Calculated properties

r2SCAN run on hexagonal Ta6Ga5 (space group P63/mmc, hexagonal), neutral interstitial Ga (Ga(i)), 44-atom cell finished: D(E) averaged from about 0.4 eV below to about 0.4 eV above E_F = 0.342 states/eV per atom
v2-sregTM run on trigonal Hf2Zr3MoN6 (space group P31m, trigonal) finished: D(E) averaged from about 0.4 eV below to about 0.4 eV above E_F = 0.366 states/eV per atom
HISS run on monoclinic Sn4S5SeTe2 (space group Pm, monoclinic), S-site P (P(S)) (site 3 of 5), 1 in 10 finished: D(E) averaged from about 0.4 eV below to about 0.4 eV above E_F = 0.122 states/eV per atom
r2SCAN+D3(BJ)+SOC run on trigonal Hf3Zr2TiN6 (space group P-3m1, trigonal), N-site P (P(N)) (site 3 of 3), 1 in 24 finished: D(E) averaged from about 0.4 eV below to about 0.4 eV above E_F = 0.318 states/eV per atom
PBEsol run on orthorhombic La3Pt4Ga4 (space group Immm, orthorhombic) finished: D(E) averaged from about 0.4 eV below to about 0.4 eV above E_F = 0.695 states/eV per atom, G_VRH = 30.97 GPa, E_VRH = 84.89 GPa, largest normal-mode wavenumber at the simulation cell's Brillouin-zone center = 232.9 cm^-1, Poisson's ratio (Hill) = 0.371, aggregate compressional wave velocity V_P = 3.736 km s⁻¹
PBEsol run on Ba2RuFeO6 (space group Fm-3m) (remark: not the ground state; doubtful) finished: D(E) averaged from about 0.4 eV below to about 0.4 eV above E_F = 0.561 states/eV per atom, degree of spin polarisation around E_F = 43.35 %
PBEsol run on orthorhombic PtSi (space group Pnma, orthorhombic), Pt-site Zr (Zr(Pt)), 25% Zr finished: D(E) averaged from about 0.4 eV below to about 0.4 eV above E_F = 0.474 states/eV per atom
vdW-DF2 run on triclinic AuAg4Sn (space group P-1, triclinic) finished: D(E) averaged from about 0.4 eV below to about 0.4 eV above E_F = 0.287 states/eV per atom
LDA run on triclinic Ti2CN (space group P-1, triclinic), C-site P (P(C)) (site 1 of 2), 1 in 6 finished: D(E) averaged from about 0.4 eV below to about 0.4 eV above E_F = 0.349 states/eV per atom
PBEsol run on monoclinic Rh3PtTe8 (space group C2/m, monoclinic), neutral B interstitial (B(i)), 36-atom cell finished: D(E) averaged from about 0.4 eV below to about 0.4 eV above E_F = 0.377 states/eV per atom
PBEsol run on monoclinic Ta3NbNi2Si4 (space group Cm, monoclinic) finished: D(E) averaged from about 0.4 eV below to about 0.4 eV above E_F = 0.306 states/eV per atom, G_VRH = 137.9 GPa, E_VRH = 344.0 GPa, largest normal-mode wavenumber at the simulation cell's Brillouin-zone center = 508.4 cm^-1, enthalpy of mixing ΔH_mix from the Immm end members Nb2NiSi2 and Ta2NiSi2 = -1.291 meV per atom, Poisson's ratio (Hill) = 0.247
PBEsol run on Hf4Mn (space group I4/m), neutral Hf vacancy, 25-atom cell finished: D(E) averaged from about 0.4 eV below to about 0.4 eV above E_F = 0.994 states/eV per atom